Calculated properties

r2SCAN+U gives triclinic CuK5O4 (P-1, triclinic) a density of 2.68 g/cm³ and an energy above competing phases of 42 meV/atom.

r2SCAN predicts that cubic As3Ge4Ru3 (Im-3m, cubic) has a density of 8.34 g/cm³, an energy above competing phases of 94 meV/atom, a cohesive energy of 4.53 eV/atom and a states at Fermi level of 0.02 per eV per atom.

r2SCAN+rVV10 gives trigonal Au3CsSi2SnTe6 (P3, trigonal) a density of 6.31 g/cm³, an energy above competing phases of 58 meV/atom and a cohesive energy of 3.34 eV/atom.

HSE06 predicts that Sr8Al4TaNb3O24 (Pm-3m) has a density of 5.84 g/cm³ and an energy above competing phases of 0 meV/atom.

r2SCAN gives orthorhombic Al6Au2Pt (Immm, orthorhombic) a density of 7.79 g/cm³, an energy above competing phases of 0 meV/atom, a cohesive energy of 4.43 eV/atom and a states at Fermi level of 0.32 per eV per atom.

r2SCAN+rVV10 predicts that ReTeSe (F-43m) has a density of 9.72 g/cm³, an energy above competing phases of 18 meV/atom and a cohesive energy of 4.62 eV/atom.

r2SCAN+U gives tetragonal NiO4Zn2 (P4122, tetragonal) a density of 6.01 g/cm³ and an energy above competing phases of 35 meV/atom.

r2SCAN predicts that monoclinic HgTe6 (C2, monoclinic) has a density of 6.54 g/cm³, an energy above competing phases of 16 meV/atom and a cohesive energy of 2.05 eV/atom.